Relaxed structures from a DFT study of aniline adsorbed on fluorinated bixbyite Y2O3(111), with 9.3 F per nm²

They can include metastable forms and reference structures, such as a clean host or a free molecule. Learned potentials proposed many of the starting structures, and made any amorphous part.

A slab (C6F18H7NO63Y48), relaxed in r2SCAN+rVV10 with the first 40 atoms held:
143
Lattice="14.9658 0 0 -7.4829 12.9608 0 0 0 29" pbc="T T F"
O -0.028 6.558 5
O -1.793 9.699 5
O 1.81 9.658 5.001
O 3.585 6.307 5.317
O -3.818 6.697 5.316
O 0.222 12.912 5.317
O 9.199 3.11 5.449
O 7.665 6.412 5.45
O 10.955 0.029 5.457
O 5.573 3.434 5.451
O 2.027 3.454 5.459
O 9.457 9.473 5.458
Y 7.277 2.026 5.811
Y 9.565 5.29 5.811
Y 5.596 5.64 5.811
Y -0.003 8.639 5.75
Y -1.866 5.791 5.893
Y 3.393 8.45 5.894
Y -1.538 11.675 5.894
Y 11.103 2.109 6.04
Y 3.754 2.286 6.041
Y 1.62 5.535 6.039
Y 7.582 8.562 6.041
Y -3.504 8.785 6.039
Y 1.873 11.597 6.039
Y 0.318 2.337 6.259
Y -5.621 11.512 6.259
Y 5.294 12.068 6.259
O 1.976 0.774 6.368
O 13.301 1.325 6.368
O 7.161 10.857 6.368
O 5.379 0.816 6.641
O 11.563 4.25 6.64
O 5.496 7.889 6.642
O -0.355 4.382 6.806
O 3.86 10.463 6.805
O -3.515 11.072 6.805
O -1.696 7.598 7.076
O 1.743 7.694 7.076
O -0.058 10.624 7.076
O 7.55 2.284 7.983
O 5.681 5.31 7.972
O 9.227 5.396 7.979
O 11.059 1.893 8.205
O 3.58 2.445 8.212
O 7.791 8.616 8.214
O 1.982 5.157 8.348
O -4.045 8.642 8.349
O 2.05 12.112 8.342
O 0.323 2.216 8.429
O -5.743 11.556 8.419
O 5.405 12.133 8.427
Y 2.071 0.862 8.843
Y 11.041 4.176 8.831
Y 5.821 7.45 8.824
Y 5.595 1.318 8.902
Y 13.175 1.355 8.868
Y 7.201 10.738 8.86
Y 0.005 4.376 9.003
Y -3.713 10.754 8.994
Y 3.692 10.793 9.007
Y 9.132 1.187 9.119
Y 7.486 4.309 9.148
Y 3.941 4.466 9.123
Y 9.359 7.293 9.133
Y 1.853 7.302 9.195
Y -2.109 7.695 9.192
Y 0.234 10.916 9.187
O -3.498 12.891 9.612
F -0.001 0.007 9.7
O 7.261 0.038 9.749
O -1.968 3.471 9.688
O -0.2 6.561 9.682
O 1.924 9.536 9.709
O 5.446 9.51 9.677
O -1.738 9.836 9.678
O 11.284 6.216 9.844
O 3.916 6.677 9.828
O 5.683 3.286 9.902
O 9.342 3.321 9.955
O 7.423 6.4 9.967
O 1.948 1.204 11.136
O 7.605 10.659 11.145
O 12.915 1.008 11.161
O 0.189 4.282 11.288
O -3.923 10.686 11.313
O 3.754 11.014 11.348
O 9.469 0.959 11.358
O 3.558 4.273 11.361
O 9.384 7.706 11.381
O 1.805 7.453 11.507
O -1.958 7.651 11.512
O 0.075 10.813 11.477
O 5.579 1.141 11.595
F 5.689 7.564 11.627
O 7.475 4.265 11.725
F 11.204 4.26 11.7
Y 3.75 0.012 11.812
Y 5.626 9.822 11.835
Y 0.027 0.135 11.905
Y -1.714 3.145 11.905
Y -0.08 6.465 11.931
Y 1.894 9.685 11.95
Y -1.853 9.791 11.931
Y 7.439 0.003 11.975
Y 5.508 3.247 12.046
Y 3.645 6.416 12.013
Y -3.742 6.553 12.029
Y 9.3 3.119 12.095
Y 7.562 6.415 12.097
Y 9.312 9.753 12.24
Y 11.234 0.006 12.324
Y 1.766 3.147 12.317
F 3.81 8.687 12.831
O -0.072 2.047 12.916
F -1.837 5.315 12.948
F 5.862 11.87 12.948
F -1.988 11.819 12.995
F -5.705 11.994 13.021
F 5.476 5.466 13.091
F 9.436 5.52 13.12
F -0.007 8.657 13.054
F 7.702 1.955 13.224
F 3.626 2.134 13.199
F 11.268 2.162 13.178
F 1.86 5.34 13.231
F -3.834 8.652 13.23
F 7.445 8.697 13.154
F 1.819 11.895 13.151
N 3.927 12.524 14.889
H 12.238 0.054 15.206
H 10.59 0.033 15.255
H 6.096 11.014 15.254
C 3.951 11.149 15.272
C 5.167 10.477 15.402
H 1.814 10.976 15.392
C 2.759 10.456 15.485
C 5.184 9.125 15.724
H 6.137 8.617 15.813
C 2.788 9.105 15.808
C 3.998 8.431 15.925
H 1.854 8.58 15.966
H 4.016 7.377 16.174

A slab (C6F18H7NO63Y48), relaxed in r2SCAN+rVV10 with the first 40 atoms held:
143
Lattice="14.9658 0 0 -7.4829 12.9608 0 0 0 29" pbc="T T F"
O -0.028 6.558 5
O -1.793 9.699 5
O 1.81 9.658 5.001
O 3.585 6.307 5.317
O -3.818 6.697 5.316
O 0.222 12.912 5.317
O 9.199 3.11 5.449
O 7.665 6.412 5.45
O 10.955 0.029 5.457
O 5.573 3.434 5.451
O 2.027 3.454 5.459
O 9.457 9.473 5.458
Y 7.277 2.026 5.811
Y 9.565 5.29 5.811
Y 5.596 5.64 5.811
Y -0.003 8.639 5.75
Y -1.866 5.791 5.893
Y 3.393 8.45 5.894
Y -1.538 11.675 5.894
Y 11.103 2.109 6.04
Y 3.754 2.286 6.041
Y 1.62 5.535 6.039
Y 7.582 8.562 6.041
Y -3.504 8.785 6.039
Y 1.873 11.597 6.039
Y 0.318 2.337 6.259
Y -5.621 11.512 6.259
Y 5.294 12.068 6.259
O 1.976 0.774 6.368
O 13.301 1.325 6.368
O 7.161 10.857 6.368
O 5.379 0.816 6.641
O 11.563 4.25 6.64
O 5.496 7.889 6.642
O -0.355 4.382 6.806
O 3.86 10.463 6.805
O -3.515 11.072 6.805
O -1.696 7.598 7.076
O 1.743 7.694 7.076
O -0.058 10.624 7.076
O 7.551 2.281 7.985
O 5.682 5.307 7.972
O 9.225 5.394 7.981
O 11.058 1.892 8.207
O 3.579 2.444 8.213
O 7.793 8.616 8.212
O 1.984 5.157 8.345
O -4.043 8.646 8.348
O 2.047 12.115 8.342
O 0.323 2.215 8.429
O -5.743 11.56 8.419
O 5.407 12.133 8.427
Y 2.067 0.862 8.848
Y 11.04 4.178 8.832
Y 5.821 7.448 8.819
Y 5.593 1.318 8.9
Y 13.177 1.356 8.868
Y 7.203 10.738 8.861
Y 0.007 4.379 9.001
Y -3.714 10.755 8.997
Y 3.69 10.792 9.003
Y 9.13 1.185 9.126
Y 3.941 4.465 9.122
Y 9.36 7.296 9.133
Y 7.485 4.309 9.153
Y 1.857 7.303 9.195
Y -2.106 7.7 9.192
Y 0.234 10.92 9.188
O -3.499 12.892 9.616
F -0.002 0.005 9.717
O -1.965 3.476 9.679
O -0.194 6.566 9.683
O 1.918 9.536 9.702
O 5.446 9.506 9.669
O -1.735 9.843 9.684
O 7.259 0.042 9.758
O 11.287 6.224 9.834
O 3.918 6.673 9.826
O 5.681 3.283 9.904
O 9.341 3.312 9.957
O 7.419 6.406 9.968
O 1.945 1.207 11.14
O 7.612 10.643 11.143
O 12.915 1.022 11.159
O 0.192 4.288 11.284
O -3.924 10.681 11.316
O 3.748 11.008 11.326
O 9.461 0.943 11.383
O 3.559 4.274 11.362
O 9.387 7.706 11.38
O 1.82 7.459 11.51
O -1.958 7.653 11.509
O 0.087 10.828 11.489
O 5.58 1.139 11.605
F 5.66 7.559 11.638
O 7.473 4.268 11.716
F 11.201 4.278 11.666
Y 3.745 0.009 11.815
Y 5.626 9.815 11.822
Y 0.025 0.138 11.925
Y -1.716 3.157 11.895
Y -0.075 6.472 11.93
Y 1.903 9.694 11.945
Y -1.849 9.792 11.933
Y 7.43 0.009 11.986
Y 5.51 3.247 12.049
Y 3.645 6.408 12.016
Y -3.741 6.557 12.023
Y 9.299 3.129 12.095
Y 7.56 6.42 12.096
Y 11.249 0.009 12.312
Y 1.765 3.15 12.316
Y 9.309 9.752 12.253
O -0.076 2.058 12.92
F -1.838 5.317 12.942
F 3.807 8.719 12.93
F 5.825 11.843 12.863
F -0.008 8.654 13.037
F -1.99 11.819 12.998
F -5.689 12.004 13.013
F 11.277 2.217 13.142
F 5.477 5.458 13.092
F 9.436 5.51 13.112
F 7.439 8.66 13.131
F 7.698 1.966 13.226
F 3.622 2.136 13.201
F 1.857 5.341 13.227
F -3.832 8.65 13.235
F 1.915 11.791 13.229
N 3.933 12.913 14.902
H 3.056 12.457 15.132
H 11.382 0.931 15.163
H 13.783 1.043 15.408
C 5.07 12.239 15.415
H 4.102 10.319 15.455
C 5.034 10.858 15.596
C 6.265 12.934 15.584
C 6.201 10.173 15.908
C 7.426 12.24 15.897
H 6.169 9.097 16.028
H -6.61 12.784 16.004
C 7.403 10.857 16.051
H 8.312 10.319 16.292

A slab (C6F18H7NO63Y48), relaxed in r2SCAN+rVV10 with the first 40 atoms held:
143
Lattice="14.9658 0 0 -7.4829 12.9608 0 0 0 29" pbc="T T F"
O -0.028 6.558 5
O -1.793 9.699 5
O 1.81 9.658 5.001
O 3.585 6.307 5.317
O -3.818 6.697 5.316
O 0.222 12.912 5.317
O 9.199 3.11 5.449
O 7.665 6.412 5.45
O 10.955 0.029 5.457
O 5.573 3.434 5.451
O 2.027 3.454 5.459
O 9.457 9.473 5.458
Y 7.277 2.026 5.811
Y 9.565 5.29 5.811
Y 5.596 5.64 5.811
Y -0.003 8.639 5.75
Y -1.866 5.791 5.893
Y 3.393 8.45 5.894
Y -1.538 11.675 5.894
Y 11.103 2.109 6.04
Y 3.754 2.286 6.041
Y 1.62 5.535 6.039
Y 7.582 8.562 6.041
Y -3.504 8.785 6.039
Y 1.873 11.597 6.039
Y 0.318 2.337 6.259
Y -5.621 11.512 6.259
Y 5.294 12.068 6.259
O 1.976 0.774 6.368
O 13.301 1.325 6.368
O 7.161 10.857 6.368
O 5.379 0.816 6.641
O 11.563 4.25 6.64
O 5.496 7.889 6.642
O -0.355 4.382 6.806
O 3.86 10.463 6.805
O -3.515 11.072 6.805
O -1.696 7.598 7.076
O 1.743 7.694 7.076
O -0.058 10.624 7.076
O 7.548 2.288 7.983
O 5.688 5.309 7.974
O 9.229 5.406 7.987
O 11.054 1.893 8.205
O 3.576 2.443 8.21
O 7.798 8.617 8.219
O 1.984 5.153 8.34
O 2.045 12.116 8.339
O 0.325 2.216 8.425
O -4.042 8.64 8.357
O -5.744 11.557 8.419
O 5.405 12.133 8.423
Y 2.066 0.86 8.845
Y 11.04 4.177 8.834
Y 5.825 7.447 8.825
Y 5.587 1.318 8.896
Y 13.18 1.357 8.857
Y 7.203 10.745 8.864
Y 0.009 4.376 9
Y -3.72 10.752 9.003
Y 3.688 10.787 8.991
Y 9.123 1.188 9.116
Y 3.94 4.465 9.117
Y 7.483 4.313 9.159
Y 1.855 7.303 9.191
Y 9.36 7.299 9.159
Y -2.103 7.696 9.192
Y 0.233 10.92 9.191
O -3.502 12.892 9.61
F -0.004 0.013 9.701
O -1.964 3.468 9.678
O -0.188 6.558 9.675
O 1.916 9.537 9.705
O 5.453 9.508 9.658
O -1.735 9.842 9.689
O 7.252 0.042 9.752
O 3.909 6.668 9.813
O 5.676 3.281 9.9
O 11.283 6.22 9.853
O 9.341 3.317 9.961
O 7.428 6.411 9.983
O 12.917 0.997 11.146
O 1.934 1.192 11.139
O 7.586 10.712 11.179
O 0.189 4.278 11.284
O -3.947 10.697 11.319
O 3.757 11.022 11.291
O 9.448 0.941 11.363
O 3.555 4.271 11.357
O 9.389 7.709 11.443
O 1.823 7.464 11.511
O -1.931 7.633 11.488
O 0.103 10.842 11.506
O 5.568 1.135 11.598
F 5.635 7.542 11.594
F 11.23 4.24 11.679
O 7.452 4.265 11.71
Y 3.733 0.002 11.811
Y 5.616 9.823 11.808
Y 0.01 0.116 11.917
Y -1.708 3.141 11.899
Y -0.066 6.464 11.927
Y -1.853 9.78 11.933
Y 7.416 0.02 11.978
Y 5.5 3.243 12.044
Y 3.643 6.406 12.007
Y -3.72 6.546 12.031
Y 1.909 9.699 11.95
Y 9.292 3.141 12.1
Y 7.548 6.414 12.116
Y 11.229 0.012 12.256
Y 1.758 3.135 12.315
Y 9.307 9.758 12.316
O -0.077 2.043 12.91
F 3.817 8.731 12.917
F -1.83 5.316 12.957
F 9.446 5.439 13.022
F -0.01 8.655 13.038
F 7.297 8.722 13.036
F -1.999 11.813 13
F 5.751 11.865 13.028
F 5.47 5.466 13.109
F -5.704 12.025 13.057
F 7.68 1.975 13.212
F 3.619 2.134 13.201
F 11.264 2.132 13.156
F 1.852 5.337 13.221
F -3.664 8.707 13.16
F 2.029 11.807 13.244
N 9.229 9.463 14.914
H 8.403 9.965 15.219
H 7.059 7.954 15.304
C 9.204 8.103 15.345
H -4.914 9.944 15.26
C 7.989 7.427 15.479
H -3.627 7.95 15.511
C 10.395 7.425 15.603
C 7.975 6.086 15.847
H 7.023 5.577 15.947
C 10.369 6.087 15.974
C 9.162 5.408 16.092
H 11.303 5.574 16.17
H 9.147 4.363 16.375

A slab (C6F18H7NO63Y48), relaxed in r2SCAN+rVV10 with the first 40 atoms held:
143
Lattice="14.9658 0 0 -7.4829 12.9608 0 0 0 29" pbc="T T F"
O -0.028 6.558 5
O -1.793 9.699 5
O 1.81 9.658 5.001
O 3.585 6.307 5.317
O -3.818 6.697 5.316
O 0.222 12.912 5.317
O 9.199 3.11 5.449
O 7.665 6.412 5.45
O 10.955 0.029 5.457
O 5.573 3.434 5.451
O 2.027 3.454 5.459
O 9.457 9.473 5.458
Y 7.277 2.026 5.811
Y 9.565 5.29 5.811
Y 5.596 5.64 5.811
Y -0.003 8.639 5.75
Y -1.866 5.791 5.893
Y 3.393 8.45 5.894
Y -1.538 11.675 5.894
Y 11.103 2.109 6.04
Y 3.754 2.286 6.041
Y 1.62 5.535 6.039
Y 7.582 8.562 6.041
Y -3.504 8.785 6.039
Y 1.873 11.597 6.039
Y 0.318 2.337 6.259
Y -5.621 11.512 6.259
Y 5.294 12.068 6.259
O 1.976 0.774 6.368
O 13.301 1.325 6.368
O 7.161 10.857 6.368
O 5.379 0.816 6.641
O 11.563 4.25 6.64
O 5.496 7.889 6.642
O -0.355 4.382 6.806
O 3.86 10.463 6.805
O -3.515 11.072 6.805
O -1.696 7.598 7.076
O 1.743 7.694 7.076
O -0.058 10.624 7.076
O 7.551 2.281 7.985
O 5.682 5.307 7.972
O 9.224 5.394 7.981
O 11.057 1.892 8.206
O 3.579 2.444 8.212
O 7.792 8.616 8.212
O 1.984 5.157 8.345
O -4.043 8.646 8.348
O 2.047 12.114 8.342
O 0.323 2.215 8.429
O -5.743 11.559 8.419
O 5.407 12.133 8.427
Y 2.068 0.862 8.847
Y 11.04 4.178 8.832
Y 5.82 7.449 8.82
Y 5.593 1.318 8.9
Y 13.177 1.356 8.868
Y 7.203 10.738 8.862
Y 0.007 4.379 9.001
Y -3.715 10.755 8.997
Y 3.691 10.792 9.004
Y 9.13 1.185 9.126
Y 3.941 4.465 9.122
Y 9.36 7.296 9.132
Y 7.484 4.309 9.152
Y 1.857 7.303 9.195
Y -2.106 7.7 9.191
Y 0.234 10.92 9.189
O -3.499 12.893 9.616
F -0.002 0.005 9.715
O -1.965 3.476 9.679
O -0.195 6.566 9.683
O 1.919 9.536 9.703
O 5.447 9.506 9.672
O -1.735 9.843 9.684
O 7.259 0.042 9.758
O 11.288 6.225 9.833
O 3.917 6.673 9.827
O 5.68 3.283 9.903
O 9.34 3.312 9.956
O 7.419 6.407 9.968
O 1.945 1.207 11.14
O 7.611 10.645 11.145
O 12.915 1.022 11.157
O 0.192 4.287 11.285
O -3.924 10.683 11.317
O 3.749 11.009 11.328
O 9.461 0.943 11.383
O 3.559 4.274 11.362
O 9.388 7.706 11.378
O 1.819 7.458 11.51
O -1.958 7.654 11.509
O 0.087 10.828 11.489
O 5.58 1.139 11.605
F 5.66 7.56 11.638
O 7.473 4.269 11.716
F 11.2 4.279 11.661
Y 3.745 0.01 11.815
Y 5.626 9.816 11.826
Y 0.025 0.138 11.923
Y -1.717 3.156 11.894
Y -0.075 6.472 11.93
Y 1.902 9.693 11.945
Y -1.849 9.792 11.934
Y 7.43 0.009 11.986
Y 5.509 3.248 12.048
Y 3.644 6.409 12.016
Y -3.742 6.558 12.022
Y 9.299 3.13 12.094
Y 7.56 6.421 12.096
Y 11.25 0.011 12.313
Y 1.764 3.15 12.317
Y 9.309 9.751 12.252
O -0.077 2.057 12.92
F -1.839 5.317 12.942
F 3.805 8.715 12.93
F 5.828 11.849 12.868
F -0.009 8.654 13.038
F -1.991 11.819 12.998
F -5.692 12.003 13.015
F 11.276 2.222 13.137
F 5.476 5.459 13.093
F 9.436 5.51 13.111
F 7.442 8.657 13.13
F 7.699 1.966 13.225
F 3.622 2.136 13.2
F 1.857 5.341 13.227
F -3.832 8.65 13.234
F 1.914 11.789 13.23
N 3.915 12.928 14.901
H 3.009 12.524 15.114
H 11.423 0.942 15.175
H 3.929 10.311 15.339
C 4.999 12.174 15.415
H 13.803 0.906 15.524
C 4.883 10.79 15.533
C 6.224 12.793 15.649
C 6 10.029 15.848
H 5.907 8.952 15.918
C 7.335 12.023 15.968
C 7.232 10.639 16.06
H -6.677 12.51 16.13
H 8.101 10.041 16.305

A slab (C6F18H7NO63Y48), relaxed in r2SCAN+rVV10 with the first 40 atoms held:
143
Lattice="14.9658 0 0 -7.4829 12.9608 0 0 0 29" pbc="T T F"
O -0.028 6.558 5
O -1.793 9.699 5
O 1.81 9.658 5.001
O 3.585 6.307 5.317
O -3.818 6.697 5.316
O 0.222 12.912 5.317
O 9.199 3.11 5.449
O 7.665 6.412 5.45
O 10.955 0.029 5.457
O 5.573 3.434 5.451
O 2.027 3.454 5.459
O 9.457 9.473 5.458
Y 7.277 2.026 5.811
Y 9.565 5.29 5.811
Y 5.596 5.64 5.811
Y -0.003 8.639 5.75
Y -1.866 5.791 5.893
Y 3.393 8.45 5.894
Y -1.538 11.675 5.894
Y 11.103 2.109 6.04
Y 3.754 2.286 6.041
Y 1.62 5.535 6.039
Y 7.582 8.562 6.041
Y -3.504 8.785 6.039
Y 1.873 11.597 6.039
Y 0.318 2.337 6.259
Y -5.621 11.512 6.259
Y 5.294 12.068 6.259
O 1.976 0.774 6.368
O 13.301 1.325 6.368
O 7.161 10.857 6.368
O 5.379 0.816 6.641
O 11.563 4.25 6.64
O 5.496 7.889 6.642
O -0.355 4.382 6.806
O 3.86 10.463 6.805
O -3.515 11.072 6.805
O -1.696 7.598 7.076
O 1.743 7.694 7.076
O -0.058 10.624 7.076
O 7.553 2.281 7.985
O 5.682 5.309 7.972
O 9.227 5.396 7.98
O 11.061 1.892 8.206
O 3.579 2.445 8.213
O 7.792 8.618 8.212
O 1.984 5.156 8.348
O -4.044 8.646 8.348
O 2.048 12.114 8.339
O 0.322 2.216 8.429
O -5.744 11.559 8.418
O 5.406 12.135 8.426
Y 2.068 0.862 8.845
Y 11.041 4.178 8.832
Y 5.821 7.45 8.82
Y 5.597 1.317 8.903
Y 13.177 1.355 8.868
Y 7.201 10.739 8.859
Y 0.007 4.379 9.001
Y -3.714 10.756 8.995
Y 3.69 10.796 9.005
Y 9.135 1.184 9.125
Y 3.944 4.465 9.122
Y 9.36 7.296 9.131
Y 7.487 4.31 9.153
Y 1.857 7.303 9.196
Y -2.106 7.7 9.192
Y 0.234 10.919 9.188
O -3.5 12.894 9.613
F -0.004 0.007 9.708
O -1.966 3.472 9.685
O -0.195 6.565 9.684
O 1.921 9.537 9.705
O 5.447 9.509 9.673
O -1.737 9.842 9.684
O 7.265 0.04 9.757
O 11.287 6.224 9.836
O 3.919 6.673 9.828
O 5.684 3.283 9.902
O 9.345 3.313 9.953
O 7.42 6.409 9.966
O 1.936 1.197 11.142
O 7.611 10.664 11.144
O 12.924 1.015 11.171
O 0.191 4.28 11.283
O -3.928 10.689 11.315
O 3.747 11.02 11.33
O 9.477 0.945 11.374
O 3.566 4.271 11.362
O 9.384 7.708 11.379
O 1.819 7.458 11.509
O -1.957 7.652 11.509
O 0.083 10.822 11.485
O 5.581 1.136 11.593
F 5.668 7.563 11.637
O 7.479 4.273 11.703
F 11.206 4.278 11.668
Y 3.75 0.012 11.812
Y 5.622 9.819 11.827
Y 0.018 0.128 11.912
Y -1.718 3.155 11.898
Y -0.074 6.472 11.931
Y 1.901 9.696 11.947
Y -1.85 9.792 11.935
Y 7.443 0.005 11.985
Y 5.524 3.241 12.048
Y 3.648 6.411 12.016
Y -3.741 6.558 12.024
Y 9.305 3.126 12.091
Y 7.559 6.418 12.095
Y 9.31 9.751 12.243
Y 11.247 0.002 12.343
Y 1.777 3.156 12.302
O -0.064 2.061 12.944
F -1.835 5.314 12.939
F 3.807 8.711 12.91
F 5.819 11.839 12.872
F -0.008 8.653 13.034
F -1.991 11.82 12.993
F -5.704 11.993 13.048
F 11.262 2.202 13.122
F 5.484 5.458 13.084
F 9.436 5.512 13.106
F 7.434 8.692 13.136
F 7.677 1.982 13.197
F 3.618 2.12 13.194
F 1.859 5.338 13.218
F -3.831 8.655 13.226
F 1.885 11.848 13.184
H 0.126 1.265 14.769
H 12.723 1.603 15.138
H 10.541 0.444 15.18
C 12.68 0.532 15.297
H -6.554 12.845 15.325
C 3.975 12.832 15.299
N 0.116 0.473 15.413
H 2.949 10.948 15.497
C 3.906 11.453 15.505
C 6.391 12.779 15.493
C 5.084 10.756 15.762
C 6.308 11.407 15.768
H 7.22 10.846 15.946
H 5.049 9.69 15.952
